Computed values

According to DFT (PBEsol), a neutral Ag-on-Sr antisite (4-fold site) in Sr3Ag2 (R-3) (30-atom cell) has a DOS within ~0.4 eV of EF of 0.688 states/eV per atom.

According to r²SCAN+D3(BJ)-ATM, a substitutional silver impurity at the niobium site (Ag_Nb) in wolframite-type ScNbO4 (1 in every 4 substituted) has a substitution energy E_sub of 12.72 eV.

According to HSE12, a substitutional tantalum impurity at the zirconium site (Ta_Zr) in ZrI2Cl (Ama2) (1 in every 8 substituted) (remark: doubtful) has a DOS within ~0.4 eV of EF of 0.169 states/eV per atom.

At the DFT (PBEsol) level, Zr6MoAg (C2/m) (remark: doubtful: it relaxed to a cell whose proportions differ from the given one's by over 8%) shows a mean atomic volume of 20.4 Å³/atom.

At the PET-OMat-S (machine-learned potential) level, a neutral vacant potassium site (Va_K) (9-fold site) in K6CdTe4 (P6_3mc) (44-atom simulation cell, with respect to the elemental phases) shows an E_form of 1.75 eV.

According to hybrid DFT (HSE06), a (001) film of GeTe2 (about 12 Å thick, with S for the outermost Te) has a valence band maximum below the vacuum level of 5.46 eV.

At the DFT (PBEsol) level, the (101) facet of Sr4AuGa (P4/mmm) (11.1 Å thick film) shows a DOS within ~0.2 eV of EF of 1.083 states/eV per atom.

According to DFT (PBEsol), the (11-20) facet of CsNiBr3 (P6_3/mmc) (7.4 Å thick film) has a conduction band minimum below the vacuum level of 4.33 eV.